According to PBEsol ΔSCF on r2SCAN geometries, W incorporated on the Hf sublattice adjacent to a Zr vacancy in monoclinic ordered Hf₀.₅Zr₀.₅O₂ (space group Pc) (polar orthorhombic phase, Hf and Zr in alternate (001) planes, charge -2, atom: W with 7 O at 1.78 to 2.58 Å, part of the defect) (remark: such values missed their lab check, which had only other elements) has a W 4f core-level binding energy shift relative to substitutional W on the Hf site in charge state +2 of -0.77 eV. According to rev-vdW-DF2//r2SCAN+rVV10, the reaction ZrCl* + 3 F* → Zr vacancy + ZrF3Cl(g) at a top Zr atom (originally bonded to 6 F) on β-ZrF₄(-111) slab (1.80 nm^2 surface supercell) (remark: not checked against measurements) has an E_des(etch product) of 1.96 eV. At the PBEsol ΔSCF on r2SCAN+rVV10 geometries level, a surface Zn atom (bonded to 3 O, and to N of the adsorbate; 1.6 Å below the adsorbate-free surface's top heavy atom) beside reacted SiH(NMe2)3 (split into C6H18N3Si (on O and Zn) and H (on Ga)) on bare a-InGaZnO₄ surface (at a coverage of 0.86/nm²) (remark: its lab check passed, but had no case like this; one small patch, and a learned potential made the glass; other products may be lower) shows a XPS chemical shift of Zn 2p3/2 from the substrate component of 0.09 eV. According to r2SCAN, the Al-rich antiphase boundary on (1 1 1) with displacement vector 1/2[1 0 0] in fluorite AuAl2 has a distance from the center of the largest interstitial hole to the nearest nucleus of 2.60 Å. At the ωB97M-V//r2SCAN+rVV10 level, HCl on an initially clean (110) surface of In₀.₅Ga₀.₅As (coverage 0.69 per nm², reacted: split into Cl (on In) and H (on As), 1 Cl-H bond opened) (remark: the same calculation in r2SCAN+rVV10 missed its lab check; the alloy is an ordered stand-in; other products may be lower) shows an E_ads for reactive adsorption from the gas phase (negative if exothermic) of -1.17 eV. At the rev-vdW-DF2 level, the reaction MoF* + H* → Mo* + HF* on Mo(110) (remark: the saddle is only one stage's, and another may be higher; DFT didn't follow the whole path) shows a Mo-F separation at the saddle point for the dissociating bond of 3.46 Å, a F···H distance in the TS geometry (bond making) of 0.97 Å, an imaginary frequency of the transition state (magnitude, rigid slab) of 68 1/cm, a net Bader charge on the adsorbate in the activated complex of -0.21 e and a ZPVE correction to the forward barrier height of 0.04 eV. According to optB88-vdW//r2SCAN+rVV10, the reaction NH2* + pyrrole → NC4H4* + NH3 on amorphous Si3N4 with 4.3 NH2 and 4.3 NH per nm² (1.16 nm² cell) (remark: r2SCAN+rVV10 missed its lab check on barriers; its edge-sharing tetrahedra may be unusually reactive; one patch of a glass that a learned potential made; the slab has a lower form) has an energy barrier with respect to the adsorbed state of 1.56 eV and a transition-state energy referenced to the reactants at infinite separation of 0.75 eV. According to scalar-relativistic MP2, the isolated neutral Mn–Nb diatomic system (lowest state found, referenced to the free atoms) (remark: not checked against measurements; less sure, as one determinant describes the pair poorly) has an interatomic potential at 1.1 Å of 48.81 eV.